| formula | space group | case | method | result |
|---|---|---|---|---|
| C1 Na1 O7 S1 Sb1 | #4 | 121Sb nuclear gamma resonance (NGR) spectrum | r²SCAN | δIS (Sb, rel. to InSb) -6.68 mm/s; nuclear quadrupole coupling constant of antimony 17.88 mm/s; Sb-site Vzz -40.8 ×10²¹ V/m²; EFG asymmetry parameter η at the Sb site 0.36 |
| CaSbTe2 | P4/mmm | 121Sb Mössbauer spectrum | r2SCAN+rVV10 | δIS (Sb, rel. to InSb) -4.67 mm/s |
| Gd1 I1 O4 Sb2 | #123 | 121Sb nuclear gamma resonance (NGR) spectrum | r²SCAN | δIS (Sb, rel. to InSb) -6.72 mm/s; nuclear quadrupole coupling constant of antimony 6.75 mm/s; Sb-site Vzz -15.4 ×10²¹ V/m²; EFG asymmetry parameter η at the Sb site 0.00 |
| Li8 S1 Sb2 | #71 | 121Sb nuclear gamma resonance (NGR) spectrum | r²SCAN | δIS (Sb, rel. to InSb) 2.05 mm/s; nuclear quadrupole coupling constant of antimony 2.40 mm/s; Sb-site Vzz -5.47 ×10²¹ V/m²; EFG asymmetry parameter η at the Sb site 0.02 |
| Cu1 Mo2 O8 Sb1 | #15 | 121Sb nuclear gamma resonance (NGR) spectrum | r²SCAN | δIS (Sb, rel. to InSb) -5.11 mm/s; nuclear quadrupole coupling constant of antimony 15.32 mm/s; Sb-site Vzz -34.9 ×10²¹ V/m²; EFG asymmetry parameter η at the Sb site 0.34 |
| antimony(III) fluoride | #12 | 121Sb nuclear gamma resonance (NGR) spectrum | r2SCAN+rVV10 | δIS (Sb, rel. to InSb) -7.02 mm/s; nuclear quadrupole coupling constant of antimony 16.47 mm/s; Sb-site Vzz -37.6 ×10²¹ V/m²; EFG asymmetry parameter η at the Sb site 0.03 |
| Ga3 La10 Sb3 | #189 | 121Sb nuclear gamma resonance (NGR) spectrum | r²SCAN | δIS (Sb, rel. to InSb) 1.26 mm/s; nuclear quadrupole coupling constant of antimony -3.33 mm/s; Sb-site Vzz 7.59 ×10²¹ V/m²; EFG asymmetry parameter η at the Sb site 0.31 |
| Ba6PdSb2 | P-62m | 121Sb Mössbauer spectrum | r2SCAN+rVV10 | δIS (Sb, rel. to InSb) 1.17 mm/s; nuclear quadrupole coupling constant of antimony 0.70 mm/s; Sb-site Vzz -1.61 ×10²¹ V/m²; EFG asymmetry parameter η at the Sb site 0.00 |
| Pa2 Rb1 S8 Sb1 | #8 | 121Sb nuclear gamma resonance (NGR) spectrum | r2SCAN+rVV10 | δIS (Sb, rel. to InSb) -4.06 mm/s; nuclear quadrupole coupling constant of antimony 10.19 mm/s; Sb-site Vzz -23.2 ×10²¹ V/m²; EFG asymmetry parameter η at the Sb site 0.90 |
| LiGeSbF6 | P3 | 121Sb Mössbauer spectrum | r2SCAN+rVV10 | δIS (Sb, rel. to InSb) -6.28 mm/s; nuclear quadrupole coupling constant of antimony 16.52 mm/s; Sb-site Vzz -37.7 ×10²¹ V/m²; EFG asymmetry parameter η at the Sb site 0.00 |
| Cu1 Sb1 Sr1 | #109 | 121Sb nuclear gamma resonance (NGR) spectrum | r2SCAN+rVV10 | δIS (Sb, rel. to InSb) 1.96 mm/s; nuclear quadrupole coupling constant of antimony 4.41 mm/s; Sb-site Vzz -10.1 ×10²¹ V/m²; EFG asymmetry parameter η at the Sb site 0.04 |